Computed values

formula, symmetry, theory, remark, result, measured
AuInGeSe₃, "Cmcm, orthorhombic", r2SCAN, -, gap slope with pressure -81.9 meV/GPa; theoretical gap slope with log volume 3.59 eV; theoretical least direct gap slope with log volume 3.50 eV; hydrostatic bulk modulus 43.8 GPa, -
C₁₃H₁₈N₂O₇, "P1, triclinic", r2SCAN+rVV10, -, gap slope with pressure -7.5 meV/GPa; theoretical gap slope with log volume 0.11 eV; theoretical least direct gap slope with log volume -0.05 eV; hydrostatic bulk modulus 14.6 GPa, -
RbSc(SeO₃)(SeO₄), "R3̄m, rhombohedral", r2SCAN, -, gap slope with pressure 21.4 meV/GPa; theoretical gap slope with log volume -0.45 eV; theoretical least direct gap slope with log volume -0.70 eV; hydrostatic bulk modulus 21.1 GPa, -
Ca₂LaTaO₆, "Pc, monoclinic", r2SCAN, -, gap slope with pressure 6.3 meV/GPa; theoretical gap slope with log volume -0.89 eV; theoretical least direct gap slope with log volume -0.59 eV; hydrostatic bulk modulus 140 GPa, -
Ag₃Sn₂Ge₃P₆, "I4̄3m, cubic", r2SCAN, -, gap slope with pressure -25.4 meV/GPa; theoretical gap slope with log volume 1.78 eV; theoretical least direct gap slope with log volume 1.89 eV; hydrostatic bulk modulus 70.0 GPa, -
TbMnO3, Pnma, r2SCAN+U, 4f levels left out; 4f moments left out, gap slope with pressure -29.4 meV/GPa; theoretical gap slope with log volume 5.06 eV; theoretical least direct gap slope with log volume 5.06 eV; log moment slope with log volume 0.16; hydrostatic bulk modulus 172 GPa, "bulk modulus 188 GPa (orthorhombic distorted perovskite, powder, 298 K, Birch-Murnaghan fit, synchrotron high-pressure XRD)"
MgZnW₂N₄, "P3̄m1, trigonal", r2SCAN, -, gap slope with pressure 11.6 meV/GPa; theoretical gap slope with log volume -3.28 eV; hydrostatic bulk modulus 283 GPa, -
SrErCuS₃, "Cmcm, orthorhombic", r2SCAN, 4f levels left out, gap slope with pressure -15.4 meV/GPa; theoretical gap slope with log volume 0.95 eV; theoretical least direct gap slope with log volume 0.05 eV; hydrostatic bulk modulus 61.7 GPa, -
BiAlTeCl₄, "I4̄, tetragonal", r2SCAN+rVV10, -, gap slope with pressure -11.7 meV/GPa; theoretical gap slope with log volume 0.20 eV; theoretical least direct gap slope with log volume 0.30 eV; hydrostatic bulk modulus 17.1 GPa, -
rhombohedral Pb₃(PO₄)₂, -, r2SCAN+rVV10, -, gap slope with pressure 38.5 meV/GPa; theoretical gap slope with log volume -3.25 eV; theoretical least direct gap slope with log volume -3.57 eV; hydrostatic bulk modulus 84.2 GPa, "bulk modulus 43.93 GPa (trigonal high-pressure phase, 298 K, fit to data at 1.8-6 GPa, extrapolated to zero pressure, compression)"
NbO(AsO₄), "Pnma, orthorhombic", r2SCAN, -, gap slope with pressure 28.2 meV/GPa; theoretical gap slope with log volume -3.44 eV; theoretical least direct gap slope with log volume -3.37 eV; hydrostatic bulk modulus 122 GPa, -
RbCrIO₆, "C2, monoclinic", r2SCAN, -, gap slope with pressure -3.3 meV/GPa; theoretical gap slope with log volume 0.15 eV; theoretical least direct gap slope with log volume 0.13 eV; log moment slope with log volume 0.14; hydrostatic bulk modulus 45.5 GPa, -
Ca3(BO3)2, Pnnm, r2SCAN, -, gap slope with pressure 48.8 meV/GPa; theoretical gap slope with log volume -4.95 eV; theoretical least direct gap slope with log volume -4.95 eV; hydrostatic bulk modulus 101 GPa, -
CaAlH₅, "P2₁/c, monoclinic", r2SCAN, -, gap slope with pressure -35.0 meV/GPa; theoretical gap slope with log volume 1.62 eV; theoretical least direct gap slope with log volume 0.29 eV; hydrostatic bulk modulus 46.2 GPa, -
ZnH₄C₄O₄, "C2, monoclinic", r2SCAN, -, gap slope with pressure -86.0 meV/GPa; theoretical gap slope with log volume 1.42 eV; theoretical least direct gap slope with log volume 0.35 eV; hydrostatic bulk modulus 16.6 GPa, -
Hf2Ni2AlSb, I-42d, r2SCAN, -, gap slope with pressure 7.3 meV/GPa; theoretical gap slope with log volume -1.02 eV; theoretical least direct gap slope with log volume -1.21 eV; hydrostatic bulk modulus 139 GPa, -